Calculations on SnPb3Se4 in C2/m with SevenNet-0 (machine-learned potential) yield a volume per atom of 30 Å³/atom. Calculations on GaHg3Sr2Ba2 in Pm ((2+2) SL) with DFT-PBEsol yield a volume per atom of 33 Å³/atom. Calculations on KRbH2S2O6 in P1 ((1+1) SL) with MACE-MPA-0+D3(BJ) (machine-learned potential) yield a volume per atom of 15 Å³/atom. With DFT (LDA), we obtain for AlSc2 in P63/mmc a volume per atom of 20 Å³/atom. With PET-OMAD-S (machine-learned potential), we obtain for Pb2Cs2AsP in R3m ((1+1) SL) a volume per atom of 35 Å³/atom. Calculations on SnPbTe2 in R3m with DFT (r2SCAN) yield a volume per atom of 35 Å³/atom. With hybrid DFT (HSE06), we obtain for GaAl2WTi2 in C2/m a volume per atom of 16 Å³/atom. With DFT (r2SCAN), we obtain for RhMn3Zr4 in P4/mmm a volume per atom of 18 Å³/atom.